r²SCAN+rVV10 gives Sc3ThAs4 (Cmmm) a formation energy of -1.58 eV/atom.

DFT-r2SCAN gives Al4PbCaO8 (P21) a formation energy of -3.00 eV/atom.

DFT-r2SCAN predicts that Ba2As (P-3m1) has a formation energy of -1.09 eV/atom.

DFT-r2SCAN predicts that AlAg5 (P-62m) has a formation energy of -0.03 eV/atom.